First-principles data

Within r2SCAN, Ba2NiGe (space group R3m) is found to have a ρph(300 K) in the ab plane of 44.80 micro-ohm cm, a phonon resistivity ρph parallel to c at T = 300 K of 111.0 micro-ohm cm and a dimensionless electron–phonon coupling λel-ph of 0.211.